Formula & Space group & Case & Theory & Remark & Surface energy per unit area [J m-2] \\
\hline
tetragonal BaO2 & - & (001) face, 16.9 Å film & MACE-MPA-0 (machine-learned potential) & - & 0.40 \\
rubidium potassium chromium fluoride Rb2KCrF6 & Fm-3m & (110) face, 12.7 Å film & DFT (PBE) & - & 0.32 \\
intermetallic Fe3Co2Pt & P4/mmm & (110) face, 7.8 Å film & DFT-LDA & doubtful: it includes the strain energy of another functional's geometry & 3.08 \\
strontium calcium titanium oxide SrCaTi2O6 & I-42m & (100) face, 8.2 Å film & DFT (PBEsol) & doubtful: it includes the strain energy of another functional's geometry & 1.19 \\
Sb4S3Te3 & C2/m & (010) face, 4.1 Å film & DFT (PBEsol) & doubtful: it includes the strain energy of another functional's geometry & 0.33 \\
Zn2NCl & Pna21 & (010) face, 3.6 Å film & DFT (PBEsol) & - & 0.80 \\
intermetallic Ru2PtNi & C2/m & (010) face, 8.1 Å film & PW91 & doubtful: it includes the strain energy of another functional's geometry & 2.36 \\
ZrCuInBi & P4/nmm & (100) surface, 6.3 Å film & DFT (PBE) & - & 0.84 \\